First-principles data

TiO2 (P3221), (10-11) surface, 3.9 Å film
functional: HSE
computed smallest direct gap: 4.266 eV
expt.: bulk TiO2 (anatase, I41/amd): smallest direct gap 3.5 eV